Computed values

Calculations on CoFeY in Imma with r2SCAN meta-GGA yield an average volume per atom of 16.1 Å³ per atom.
Calculations on Lu2TaO5(OH) in Pc with HSE06 hybrid DFT yield a calculated band-gap energy of 5.73 eV.
Calculations on F5ORb2Ta in I4 with r2SCAN meta-GGA yield a r2SCAN high-frequency relative permittivity of 2.12.
Calculations on NaNi2SbO6 in R3 with GGA-PBE yield a formation energy of -1.07 eV atom⁻¹.
Calculations on LiO2Tb in R-3m with r2SCAN meta-GGA yield an average volume per atom of 12.4 Å³ per atom.
Calculations on AsBrHg3Te in P3 with HSE06 hybrid DFT yield a calculated band-gap energy of 2.45 eV.
Calculations on palladium sesquioxide (Pd2O3) in R-3c with r2SCAN meta-GGA (remark: the magnetic order is undecided) yield a site magnetic moment (max.) of 0.12 μB, a volume magnetization μ0M of 0.08 T, an absolute value of the spin polarization at EF of 8 % and an energy of the lowest non-ferromagnetic order relative to the ferromagnetic state of 1 meV per magnetic atom.
Calculations on Cr2MnN in C2221 (spin-restricted) with r2SCAN meta-GGA yield an average volume per atom of 9.8 Å³ per atom.
With r2SCAN meta-GGA, we obtain for CuMn2O6Ra in Cm a density of 5.92 g cm⁻³, a decomposition energy (negative if stable) of 27 meV/atom and an energy of cohesion of 4.90 eV atom⁻¹.
With r2SCAN meta-GGA, we obtain for HfRhSn in F-43m a spin polarization P of the electric current (P < 0 for minority spin) of 0.0 %.
Calculations on Ag2Te4IBr in P1 with r2SCAN+rVV10 yield an average volume per atom of 32.6 Å³ per atom.
Calculations on BeH3Li in P213 with the learned potential PET-MAD, at its own relaxed structure and not DFT's yield a volume after relaxation with a machine-learning potential only of 8.63 Å³ per atom, a formation energy ΔEf predicted by a machine-learned interatomic potential (MLIP) for its own relaxed structure of -0.130 eV atom⁻¹ and an energy above the hull after geometry optimization with a machine-learning force field alone of 149 meV/atom.